| formula | space group | case | method | remark | result |
|---|---|---|---|---|---|
| hexagonal tantalum nitride | #187 | randomly distributed N vacancies, N-site fraction 12%, overall site fraction 5.9/100 | r²SCAN on PBEsol geometries | - | g(E$_F$), electronic density of states per atom at the Fermi level 0.18 states/(eV atom) |
| the gas-phase dissociative ionization e⁻ + YCl3(OH2) → YCl3⁺ + H2O + 2 e⁻ | - | - | ωB97M-V//ωB97X-D3(BJ) | not checked against measurements | 0 K thermochemical threshold energy 11.79 eV |
| gas-phase dissociative electron attachment e⁻ + HfPhCl3 → HfCl3 + Ph⁻ | - | - | r²SCAN-D4//ωB97X-D3(BJ) | not checked against measurements | 0 K thermochemical threshold energy 2.77 eV |
| F_O in amorphous In-Zn oxide (In:Zn = 5:1) | - | O site with Zn–O = 1.90 Å and In–O = 2.09, 2.22 Å before defect formation | HISS | a learned potential made the glass; not checked against measurements; one site in one model | V_O filling energy per ½F$_2$ (charge 0 vacant, +1 occupied, ε$_F$ at the CBM, negative if energy is released) -6.86 eV; V_O filling energy per ½F$_2$ (charge +2 vacant, +1 occupied, ε$_F$ at the CBM, negative if energy is released) -4.07 eV |
| the reaction CH2N* → HCN* + H* on Ni-terminated δ-Ni2Si(100) (axes b < a < c) | - | - | harmonic transition-state theory on rev-vdW-DF2 | this method missed its lab check on barriers | log10(k$_f$/s⁻¹) at 200 °C 6.8; log10(k$_f$/s⁻¹) at 300 °C 7.9; log10(k$_f$/s⁻¹) at 400 °C 8.7; log10 of the reverse rate constant in s⁻¹ at 300 °C, per site at unit coverages 8.4 |
| InGaZnO$_4$ (amorphous, quench rate = 270 K/ps) | - | nearest metal to an H on metal at an O vacancy holding one H (charge -1; with two electrons trapped on metals) | LAK ΔSCF on r²SCAN geometries | not checked against measurements; a learned potential made the glass; most sites may ionize in a larger cell; most sites include a lasting rearrangement of the glass; most sites are probably less stable than at charge +1 | 1-sigma scatter of the Zn 2p core-electron binding energy shift (ΔCEBE) across 7 sites where the atom concerned is zinc 0.23 eV |
| a free-standing (111) film of 3 cation layers cut from polar orthorhombic (Pca21) ZrO2 | - | polar axis c, with 1 × (F⁻ added on the positive face and O replaced by F on the negative face) per 46 Å² cell | r²SCAN on r²SCAN+rVV10 geometries | not checked against measurements | specific surface energy (mean of both faces, relative to the crystal and free HF and H2O at 0 K) 0.78 J m-2; energy above the monoclinic bulk (space group P21/c), with HF and H$_2$O referenced to the free molecules at 0 K 423.4 meV per cation; energy of the parent bulk crystal relative to the bulk monoclinic (P21/c) phase 50.0 meV per cation; reaction energy ΔE$_r$ of the bare film with HF, releasing H$_2$O, per pair of charges placed on the faces (negative if exothermic) -2.901 eV; vacuum level offset ΔE$_{vac}$ (positive polar face minus negative polar face) 0.32 eV |
| decomposition of surface-bound CHCO to surface-bound CHC and oxygen adatom on Rh(111) | - | - | harmonic transition-state theory on RPBE//rev-vdW-DF2 | - | log10(k$_f$/s⁻¹) at 200 °C -10.0; log10(k$_f$/s⁻¹) at 300 °C -6.1; log10(k$_f$/s⁻¹) at 400 °C -3.3; log10 of the reverse rate constant in s⁻¹ at 300 °C, per site at unit coverages -0.9 |
| orthorhombic Lu$_2$AlSi$_2$ | #71 | relaxed using the r2SCAN functional, a the shortest axis and c the longest | r²SCAN + Boltzmann transport with a constant mean free path | not checked against measurements | [ρ(B) − ρ(0)]/ρ(0) (orbital, B ⊥ J, mean of three axes, Bλ = 100 T nm) 1.4 %; [ρ(B) − ρ(0)]/ρ(0) (orbital, B ⊥ J, mean of three axes, Bλ = 1000 T nm) 37 %; longitudinal Lorentz-force magnetoresistance Δρ/ρ$_0$ (three-axis mean, B × mean free path = 100 T nm) 0.59 %; longitudinal Lorentz-force magnetoresistance Δρ/ρ$_0$ (three-axis mean, B × mean free path = 1000 T nm) 13 % |
| H-covered Ge(001)-2×1 | - | reaction SiCl2(g) + H* → SiHCl2* (insertion in a surface bond) at a surface Sn atom next to Ge, in-plane supercell area 2.56 nm² | ωB97M-V//r²SCAN+rVV10 | not checked against measurements | adsorption energy before reaction, E(adsorbed) − E(separated) -0.63 eV; reaction energy relative to the separated reactants -2.00 eV |
| α-cristobalite SiO$_2$(101) surface with 4.9 single silanol groups per nm² | - | surface O atom (bonded to Si, and to B of the adsorbate; 0.3 Å below the adsorbate-free surface's top heavy atom) beside the adsorbed product of the step O-H* + BCl3 → O-BCl2* + HCl, θ = 0.61 nm⁻² | r²SCAN on r²SCAN+rVV10 geometries | the product may have lower forms | ground-state q$_{Bader}$(O) -1.61 e; Bader charge of O with the core hole (hole charge included) -0.92 e |
| Ru (0001), bare | - | reaction [C4H9S]* + Ti(NMe2)4 → NMe2* + [C4H9S]Ti(NMe2)3 (Ti(NMe2)4 = tetrakis(dimethylamido)titanium) at a full inhibitor layer of butanethiol (bound by BuSH → C4H9S* + ½ H2; 5.7 per nm²), less one molecule per cell,, in-plane cell area 1.57 nm², pressure of the gas 10 Pa | transition-state theory on optB88-vdW//r²SCAN+rVV10 | not checked against measurements; from a constrained structure, not a true saddle; with estimated vibrations | log10 of the rate constant from the adsorbed state in s⁻¹ at 250 °C -31.5 |